DFT results

Formula  Functional  Result
the insertion of BCl into H3SiH2Si-Cl  OrbMol (a learned potential, on PBE0 structures)  binding energy of the complex 5.61 kJ/mol; insertion barrier 16.93 kJ/mol; reaction energy -239.08 kJ/mol
AlH insertion into H3Si-NH2  OrbMol (a learned potential, on PBE0 structures)  binding energy of the complex 8.25 kJ/mol; insertion barrier 52.30 kJ/mol; reaction energy -151.28 kJ/mol
GaH insertion into H3Si-NH2  OrbMol (a learned potential, on PBE0 structures)  binding energy of the complex 15.25 kJ/mol; insertion barrier 78.07 kJ/mol; reaction energy -66.89 kJ/mol
insertion reaction AlF + H3Sn–F → H3Sn–AlF–F  CCSD(T) (PySCF, jul-cc-pV(D+d)Z)  binding energy of the complex 53.20 kJ/mol; reaction energy -191.89 kJ/mol
SiHCl insertion into H3Si-OH  OrbMol (a learned potential, on PBE0 structures)  binding energy of the complex 57.75 kJ/mol; insertion barrier -8.65 kJ/mol; reaction energy -189.62 kJ/mol
CF2 insertion into H3Si-PH2  OrbMol (a learned potential, on PBE0 structures)  binding energy of the complex -0.61 kJ/mol; insertion barrier 81.43 kJ/mol; reaction energy -168.33 kJ/mol
SnCl(PH2) insertion into H3Sn-NH2  CCSD(T) at the basis limit  binding energy of the complex 104.17 kJ/mol; insertion barrier -6.50 kJ/mol; reaction energy -90.36 kJ/mol
insertion reaction Sn(CH3)2 + H3Sn–Cl → H3Sn–Sn(CH3)2–Cl  CCSD(T) at the basis limit  binding energy of the complex 30.92 kJ/mol; insertion barrier -17.24 kJ/mol; reaction energy -149.76 kJ/mol